First-principles data

Hf4FePt [P4/mcc, #124], Os atom occupying a Fe lattice site (Os_Fe), 1 in 4 by MACE-MPA-0 (machine-learned potential) -> ΔE_sub -0.4 eV
ordered InP0.5Sb0.5 [P-1, #2], Ge atom occupying a P lattice site (Ge_P) (6-fold site), 1 in 9 by DFT (r2SCAN) -> ΔE_sub 0.5 eV
Ru3Sn7 [Im-3m, #229], Fe atom occupying a Sn lattice site (Fe_Sn) (7-fold site), 1 in 28 by r2SCAN+rVV10 -> ΔE_sub 1.5 eV
LaRh2CoB [P2/m, #10], Zn atom occupying a Co lattice site (Zn_Co), 1 in 6 by hybrid DFT (HSE06) (remark: doubtful: the cell isn't fully relaxed) -> ΔE_sub 0.4 eV
BiAt [C2/m], P substituting for Bi (5-fold site), 1 in 12 by r2SCAN+rVV10 (remark: doubtful: it includes the strain energy of another functional's geometry) -> ΔE_sub 1.5 eV
MoSi2-type Au2Al, Fe atom occupying an Al lattice site (Fe_Al), 1 in 9 by DFT (r2SCAN) -> ΔE_sub 1.0 eV
SrMg11Pt [C2/m, #12], La atom occupying a Sr lattice site (La_Sr), 1 in 4 by DFT (PBEsol) -> ΔE_sub -0.3 eV
Hf3Rh2Al3 [P-62m, #189], Ge atom occupying an Al lattice site (Ge_Al), 1 in 9 by hybrid DFT (HSE06) (remark: doubtful: it includes the strain energy of another functional's geometry) -> ΔE_sub -0.1 eV